First-principles data

compound & system & functional & remark & result \\
\hline
non-crystalline Al$_{2}$O$_{3}$ with 7.2 surface OH groups per square nanometer & reaction [C5H7O2]* + Mo(PhEt)2 → [C5H7O2]Mo(PhEt)* + PhEt (Mo(PhEt)2 = bis(ethylbenzene)molybdenum) at a full inhibitor layer of acetylacetone (enol) (bound by Hacac + OH* → C5H7O2* + H2O; 3.6 per nm²), 1.11 nm² surface unit cell & optB88-vdW//r2SCAN+rVV10 & not checked against measurements; from a constrained structure, not a true saddle; one patch of a glass that a learned potential made; the slab has a lower form; the top may be a constrained point on the way into the layer; the true top may be higher & transition-state energy relative to the separated reactants 1.27 eV \\
pristine (100) surface of TiN & reaction Ru(EtCp)2 → C14H17Ru* + H* (by C-H scission, on the surface's metal atoms; Ru(EtCp)2 = bis(ethylcyclopentadienyl)ruthenium) at a full inhibitor layer of 3-hexyne (bound by hexyne → C6H9* + ½ H2; 2.8 per nm²), less one molecule per cell,, 1.78 nm² surface unit cell & r2SCAN+rVV10 & not checked against measurements; its electronic state is in doubt & transition-state energy relative to the separated reactants 0.81 eV; E$_{a}$ from the adsorbed state 1.86 eV; inhibitor-induced shift in transition-state energy (inhibited minus uninhibited surface, each at its best site) 0.48 eV \\
a-SiBCN (8 at.% H, Si$_{28}$B$_{24}$N$_{54}$C$_{8}$H$_{10}$ supercell) & reaction B-N + H2O → B-OH + H-N of one molecule with one B-N bond, attack on B bonded to 2 N and 1 C at one representative 1.51 Å bond, displacing N bonded to 1 B and 2 Si at 124° and 140° to the breaking bond & rev-vdW-DF2 on r2SCAN+rVV10 geometries & barely checked against measurements; the glass is a bond-switching model; this glass's gap and easiest reactions may be those of defects; probably about 0.2 eV too low, to judge by coupled cluster on molecules & transition-state energy relative to the gas-phase molecule and pristine glass 1.02 eV; activation energy E$_{a}$ from the lowest-energy pre-reaction state at the bond 1.49 eV \\
bare Ru(0001) slab & reaction [C2H3O2]* + Ru(EtCp)(dmpd) → dmpd* + [C2H3O2]Ru(EtCp)* (Ru(EtCp)(dmpd) = (2,4-dimethylpentadienyl)(ethylcyclopentadienyl)ruthenium) at a full inhibitor layer of acetic acid (bound by AcOH → C2H3O2* + ½ H2; 7.6 per nm²), less one molecule per cell,, 1.57 nm² surface unit cell & r2SCAN+rVV10 & not checked against measurements; from a constrained structure, not a true saddle & transition-state energy relative to the separated reactants 4.16 eV; E$_{a}$ from the adsorbed state 4.74 eV \\
bare Cu(111) slab & reaction Ru(tmm)(CO)3 → Ru(CO)3* + tmm* (Ru(tmm)(CO)3 = tricarbonyl(trimethylenemethane)ruthenium) at a full inhibitor layer of benzotriazole (bound by benzotriazole → C6H4N3* + ½ H2; 4.7 per nm²), 1.48 nm² surface unit cell & r2SCAN+rVV10 & not checked against measurements; a surface atom is drawn up, over an unknown barrier; from a constrained structure, not a true saddle; its electronic state is in doubt & transition-state energy relative to the separated reactants 3.47 eV; E$_{a}$ from the adsorbed state 3.93 eV; inhibitor-induced shift in transition-state energy (inhibited minus uninhibited surface, each at its best site) 4.01 eV \\
non-crystalline SiC hydrogenated to 42 at.% H (cell formula Si$_{40}$C$_{44}$H$_{60}$) & reaction Si-C + H2O → Si-OH + H-C of one molecule with one Si-C bond, at one typical 1.9 Å bond of the attacked SiC4 unit, leaving-group C attached to 2 H and 2 Si, its other bonds at 106°, 108° and 109° to this one & r2SCAN+rVV10 & barely checked against measurements; the glass is a bond-switching model; probably about 0.2 eV too low, to judge by coupled cluster on molecules & transition-state energy relative to the gas-phase molecule and pristine glass 2.78 eV; activation energy E$_{a}$ from the lowest-energy pre-reaction state at the bond 3.07 eV \\
bare W(110) slab & reaction HfCl4 → HfCl3* + Cl* at a full inhibitor layer of 1,3-diisopropylimidazol-2-ylidene (bound by IiPr → C9H15N2* + ½ H2; 1.3 per nm²), less one molecule per cell,, 1.48 nm² surface unit cell & r2SCAN+rVV10 & not checked against measurements; from a constrained structure, not a true saddle & transition-state energy relative to the separated reactants -2.80 eV; E$_{a}$ from the adsorbed state 0.47 eV; inhibitor-induced shift in transition-state energy (inhibited minus uninhibited surface, each at its best site) 0.22 eV \\
amorphous hydrogenated silicon carbonitride (a-SiCN:H) containing 39 at.% hydrogen (Si$_{36}$N$_{22}$C$_{28}$H$_{54}$ model) & reaction Si-C + HBr → Si-Br + H-C of one molecule with one Si-C bond, for one 1.92 Å Si–C bond selected for low transition-state energy, attacked Si coordinated by 2 N and 2 C, leaving C by 1 H and 3 Si, at 93°, 102° and 146° to the breaking bond & PBE0-D3(BJ) on r2SCAN+rVV10 geometries & barely checked against measurements; the glass is a bond-switching model; probably about 0.2 eV too low, to judge by coupled cluster on molecules; the highest of 2 saddles & transition-state energy relative to the gas-phase molecule and pristine glass -0.22 eV; activation energy E$_{a}$ from the lowest-energy pre-reaction state at the bond 0.33 eV \\